DFT results

[HSE03] Zr2Te (space group P63/mmc, hexagonal): electronic DOS in a window of about ±0.2 eV centered on the Fermi energy = 0.372 states/eV per atom
[HSE06] Ga2In (space group I4/mmm, tetragonal), +3% (001) biaxial strain, out-of-plane dimension fixed: electronic DOS in a window of about ±0.2 eV centered on the Fermi energy = 0.391 states/eV per atom, mean Fermi velocity ⟨vF⟩ = 14.09 10⁵ m/s